Simulation summary

## Ir (Fm-3m), adsorbed atomic C on the (111) surface, unreconstructed, with the B step (close-packed, with a triangular microfacet), on the vicinal (332) surface with terraces 12.5 Å wide, one C per 8.1 Å of step, with C at the step, bonded to 2 Ir of the step's edge
DFT (PBEsol) results
vertical distance above the unrelaxed step edge: 1.02 angstrom
lateral distance from the unrelaxed step edge (positive towards the lower terrace): 0.40 angstrom
d<sub>min</sub>(C-Ir): 1.86 angstrom

## Rh (Fm-3m), adsorbed atomic N on the (111) surface, unreconstructed, with the B step (close-packed, with a triangular microfacet), on the vicinal (332) surface with terraces 12.3 Å wide, one N per 8.0 Å of step, with N at the step, bonded to 1 Rh of the step's edge, 1 Rh of the terrace and 2 Rh of the step's foot
DFT (PBEsol) results
vertical distance above the unrelaxed step edge: -0.99 angstrom
lateral distance from the unrelaxed step edge (positive towards the lower terrace): 1.57 angstrom
d<sub>min</sub>(N-Rh): 1.94 angstrom

## Co (Fm-3m), H atom adsorption on the (111) surface, (332) stepped surface, unreconstructed, close-packed B-type step with triangular microfacet, terrace width 11.3 Å, H in the step hcp site, 7.3 Å of step per H, coordination 2 terrace Co + 1 step-edge Co
DFT (PBEsol) results
vertical distance above the unrelaxed step edge: 0.98 angstrom
lateral distance from the unrelaxed step edge (positive towards the lower terrace): -1.45 angstrom
d<sub>min</sub>(H-Co): 1.73 angstrom